formula & symmetry & functional & formation energy [eV per atom] \\
\hline
Ti3TaSi2Ge2 & Pmmm & r2SCAN & -0.40 \\